Calculated properties

According to r2SCAN+rVV10 on rescaled PBEsol geometries, the crystal surface cut parallel to the (5 3 -1) plane of Cu [Fm-3m, no. 225] (stepped surface with (110) terraces, unreconstructed) (remark: not checked against measurements) has a specific surface energy of 2.16 J/m^2. According to PBEsol ΔSCF on r2SCAN+rVV10 geometries, a Cl atom (bonded to 3 F) of intact adsorbed ClF3 on amorphous Al2O3 with 7.2 OH per nm² (coverage 0.90 per nm²) (remark: its lab check passed, but had no case like this; one small patch, and a learned potential made the glass; the surface is metastable, as it has a lower form; at best metastable, as a reacted form is lower; less sure, as electrons probably drifted into a level that the hole pulls down; functionals disagree widely) has a binding energy E<sub>b</sub> of the chlorine 2p3/2 level with respect to the vacuum level of the surface without adsorbates (calibrated to one measured line) of 209.10 eV.